r2SCAN+rVV10 run on Y₂AuTe [Cmcm] finished: modulus of rigidity = 34 GPa, elastic modulus = 89 GPa
r2SCAN run on Fe₇Ge [Fm3̄m], (111)-oriented surface finished: γ_surf = 2.0 J/m²
HSE06 with independent particles, at long wavelengths run on Rb₃MnF₇ [P4/mbm] finished: zero-frequency IPA birefringence from the HSE06 band structure = 0.006, long-wavelength refractive index (HSE06-IPA) = 1.50
HSE06 run on RbAu2AsS4 [I222] finished: calculated band gap = 1.9 eV
r2SCAN run on Nb₂VCo₃ [P6₃/mmc] finished: magnetic moment = 0.2 μ_B/atom
r2SCAN+rVV10 run on HgIn₄Te₂Se [P2/m] finished: modulus of rigidity = 15 GPa, elastic modulus = 41 GPa
r2SCAN+U, with HSE06's ε∞ run on gamma-LiFeO2 [I41/amd] finished: max. Gamma-point phonon frequency (incl. LO/TO splitting) = 704 cm-1, birefringence Δn at zero frequency = 1.992
r2SCAN's bands fitted to HSE06's (with spin-orbit coupling) run on ordered CuAlSe₀.₅S₁.₅ [C2], temperature: 900, bands: hse06, doping: 19 finished: signed HSE06+SOC energy gap of the underlying bands (negative = overlap) = 2.86 eV
r2SCAN, for the best-conducting or the mean polarisation run on Mn₁₂Ge₅ [R32] (remark: above a zero of ε1 at 4.60 eV that is too damped to count) finished: energy of the lowest-lying plasmon mode for the most conducting or the mean polarization = 17.41 eV
Meep, on r2SCAN+rVV10 run on BiIn₄Te₃ [I4/mmm] finished: dense-line contrast of the mask = 94.1 %, mask's best-focus shift between two pitches = 11.2 nm
r2SCAN run on CaUPt₂Ge₂ [Pmn2₁] finished: ρ = 11.41 g/cm³, energy above the convex hull of competing phases = 11 meV atom⁻¹, E_coh = 5.37 eV/atom, DOS(EF) = 0.52 per eV per atom
r2SCAN+rVV10 run on SrLa₂Te₄ [I4̄2d] finished: ρ = 6.29 g/cm³, energy above the convex hull of competing phases = -1 meV atom⁻¹, E_coh = 4.85 eV/atom